Al3Ir (P63/mmc), V_Al–V_Ir complex by PBEsol + transition-state theory with r2SCAN vibrations (remark: the same calculation in r2SCAN missed its lab check on diffusion in compounds; a lower path may exist; the crystal distorts easily, so it may depend on the cell) → base-10 logarithm of the point-defect diffusivity (cm²/s) at 300 °C for migration within the basal plane -27.2
the Si adatom on Rh-terminated Pnma Rh2Si(100), ideal cut, lowest-energy termination by r2SCAN + transition-state theory with r2SCAN vibrations (remark: this method missed its lab check on pure metals' adatoms) → log10 of the defect diffusivity perpendicular to [010] in cm²/s at 300 °C -12.1, log₁₀ δD (surface mass transport, cm³/s, 100 °C, across [010], stoichiometric) -44.9, log₁₀ δD (surface mass transport, cm³/s, 300 °C, across [010], stoichiometric) -32.2, log₁₀ δD (surface mass transport, cm³/s, 400 °C, across [010], stoichiometric) -28.7
CoSi (P213), cobalt-on-silicon-site plus silicon monovacancy pair by RPBE + transition-state theory with r2SCAN vibrations (remark: the same calculation in r2SCAN missed its lab check on diffusion in compounds; uses lower magnetic states in which it wasn't relaxed) → log10(D_defect / cm² s⁻¹) at 300 °C -11.3
Si vacancy on the Si/Ti-terminated (001) surface of C49 TiSi2, bulk-truncated surface by RPBE + transition-state theory with r2SCAN vibrations (remark: the same calculation in r2SCAN missed its lab check on pure metals' adatoms; this ideal face wouldn't be stable in equilibrium) → log10 D of the defect itself, not weighted by its concentration, in cm²/s at 300 °C along [100] -9.4, common logarithm of the surface mass-transport product δD (cm³/s) for diffusion along [100] in stoichiometric material at 100 °C -32.9, common logarithm of the surface mass-transport product δD (cm³/s) for diffusion along [100] in stoichiometric material at 300 °C -24.9, common logarithm of the surface mass-transport product δD (cm³/s) for diffusion along [100] in stoichiometric material at 400 °C -22.7
Cu adatom on Al-terminated θ-CuAl2(211), lowest-energy termination, no surface reconstruction by r2SCAN + transition-state theory with r2SCAN vibrations (remark: this method missed its lab check on pure metals' adatoms; a lower path may exist; this ideal face wouldn't be stable in equilibrium) → log10 D of the defect itself, not weighted by its concentration, in cm²/s at 300 °C along [-111] -10.2
surface vacancy on fcc Al(110), bulk-truncated surface by PBEsol + transition-state theory with r2SCAN vibrations (remark: the same calculation in r2SCAN missed its lab check on pure metals' adatoms; this ideal face wouldn't be stable in equilibrium) → log10 D of the defect itself, not weighted by its concentration, in cm²/s at 300 °C along [-110] -6.4
Pd2Si (P-62m), missing Si atom by PBEsol + transition-state theory with r2SCAN vibrations (remark: the same calculation in r2SCAN missed its lab check on diffusion in compounds; the vibrations may not be converged with the k-points; a lower path may exist; the crystal distorts easily, so it may depend on the cell; may be far off, as the crystal is nearly unstable) → base-10 logarithm of the point-defect diffusivity (cm²/s) at 300 °C for migration within the basal plane -20.7
Ni3Si (Pm-3m), silicon-on-nickel-site plus nickel monovacancy pair by r2SCAN + transition-state theory with r2SCAN vibrations (remark: this method missed its lab check on diffusion in compounds; uses lower magnetic states in which it wasn't relaxed) → log10(D_defect / cm² s⁻¹) at 300 °C -12.1
Re2Al (I4/mmm), aluminum-on-rhenium-site plus rhenium monovacancy pair by PBEsol + transition-state theory with r2SCAN vibrations (remark: the same calculation in r2SCAN missed its lab check on diffusion in compounds; a lower path may exist) → log10(D_defect,c / cm² s⁻¹) at 300 °C -38.2
adatom of copper on the C2/m-phase CuAl(20-1) surface terminated by both Al and Cu atoms, ideal cut, cell with β = 125° by PBEsol + transition-state theory with r2SCAN vibrations (remark: the same calculation in r2SCAN missed its lab check on pure metals' adatoms; a lower form of the defect may exist; another, rearranged cut of this plane is lower; this ideal face wouldn't be stable in equilibrium) → log10 D of the defect itself, not weighted by its concentration, in cm²/s at 300 °C along [0-10] -11.4, common logarithm of the surface mass-transport product δD (cm³/s) for diffusion along [0-10] in stoichiometric material at 100 °C -27.7, common logarithm of the surface mass-transport product δD (cm³/s) for diffusion along [0-10] in stoichiometric material at 300 °C -21.5, common logarithm of the surface mass-transport product δD (cm³/s) for diffusion along [0-10] in stoichiometric material at 400 °C -19.8
homoepitaxial Ru adatom on hcp Ru(10-12), lowest-energy termination, no surface reconstruction by RPBE + transition-state theory with r2SCAN vibrations (remark: the same calculation in r2SCAN missed its lab check; uses lower magnetic states in which it wasn't relaxed) → log10 of the defect diffusivity perpendicular to [010] in cm²/s at 300 °C -16.5, lg(δD_s) for surface mass transport across [010] (δD_s in cm³/s, 100 °C) -36.2, lg(δD_s) for surface mass transport across [010] (δD_s in cm³/s, 300 °C) -26.9, lg(δD_s) for surface mass transport across [010] (δD_s in cm³/s, 400 °C) -24.4
Ru2Al3 (I4/mmm), Ru interstitial by RPBE + transition-state theory with r2SCAN vibrations (remark: the same calculation in r2SCAN missed its lab check on diffusion in compounds; a lower path may exist; uses lower magnetic states in which it wasn't relaxed) → log10(D_defect,c / cm² s⁻¹) at 300 °C -4.9